DFT results

In₂SnTe (I-42d, tetragonal) / r2SCAN / shear modulus: 17 GPa / Young's modulus: 44 GPa
Y₃Fe₄Ge₂Si₄ (Cmmm, orthorhombic) / r2SCAN / shear modulus: 63 GPa / Young's modulus: 157 GPa
Tl₂Cd₃Te₄ (P-3m1, trigonal) / r2SCAN+rVV10 / shear modulus: 12 GPa / Young's modulus: 32 GPa
ScTiMn₃Ge (P6₃mc, hexagonal) / PBEsol / shear modulus: 88 GPa / Young's modulus: 229 GPa